compound  method  remark  result
the reaction CH3CHCH* → CH3CCH* + H* on Ir(100)  harmonic transition-state theory on optB88-vdW//rev-vdW-DF2  the same calculation in rev-vdW-DF2 missed its lab check on barriers  decadic logarithm of the forward rate coefficient in s⁻¹ at 200 °C 12.6; decadic logarithm of the forward rate coefficient in s⁻¹ at 300 °C 12.7; decadic logarithm of the forward rate coefficient in s⁻¹ at 400 °C 12.7; 300 °C reverse rate constant per site at unit coverages, log10(k/s⁻¹) 3.6
Rh(CH2CHCH2)(ads) → Rh(CH2CHCH)(ads) + H(ads) on the Rh(100) surface  harmonic transition-state theory on RPBE//rev-vdW-DF2  -  decadic logarithm of the forward rate coefficient in s⁻¹ at 200 °C 9.8; decadic logarithm of the forward rate coefficient in s⁻¹ at 300 °C 10.3; decadic logarithm of the forward rate coefficient in s⁻¹ at 400 °C 10.7; 300 °C reverse rate constant per site at unit coverages, log10(k/s⁻¹) 8.9
Al(CH3)2(a) + MoO2I2(a) → Al(CH3)2I(a) + MoO2I(a) on a Mo(111) surface  harmonic transition-state theory on r²SCAN+rVV10//rev-vdW-DF2  the same calculation in rev-vdW-DF2 missed its lab check on barriers; a bond is so stretched that an adsorbate may be little more than its pieces; the barrier may be far too high, as the path may not begin at the reactant's lowest pose; the path's real top is probably higher; only an estimate, as no saddle converged  log10 of the forward rate constant in s⁻¹ at 200 °C, per site at unit coverages -5.3; log10 of the forward rate constant in s⁻¹ at 300 °C, per site at unit coverages -2.3; log10 of the forward rate constant in s⁻¹ at 400 °C, per site at unit coverages -0.1